* tetragonal PtCo8 [I4/mmm]: GGA-PBEsol net moment 1.49 μB per atom
* tetragonal Ag3CuIn4Te8 [P-4], substitutional As impurity at the Te site (next to 1 Ag, 1 Cu and 2 In), 1 in 16: r2SCAN meta-GGA substitution energy 0.95 eV
* cubic calcium hexafluorotitanate (CaTiF6) [Fm-3m], (0 0 1) face, 12.3 Å film: HSE06 hybrid DFT electron affinity 4.01 eV
* SiSn [I-4m2], Ge substituting for Sn (next to 4 Sn), 20% Ge: DFT-LDA density of states within about 0.4 eV of the Fermi level 0.051 states/eV per atom
* tetragonal Zn4CdIn3Ga4 [I4mm]: vdW-DF3-opt2 energy of formation 0.05 eV per atom
* Ca5Ir3S9O3 [P-62m]: r2SCAN meta-GGA (remark: doubtful: the cell and its end members may not have kept one structure) energy of mixing from Ca5Ir3O12 and Ca5Ir3S12 in the P-62m structure 180.0 meV/atom
* rock-salt indium phosphide, substitutional Ag impurity at the In site, 12.5% Ag: HSE03 density of states within about 0.4 eV of the Fermi level 0.400 states/eV per atom
* Fe5Si [P-3m1], (10-10) surface, 10.2 Å film: r2SCAN meta-GGA density of states within about 0.2 eV of the Fermi level 0.626 states/eV per atom, spin polarisation near the Fermi level -31.87 %, largest spin moment on one atom 2.852 μB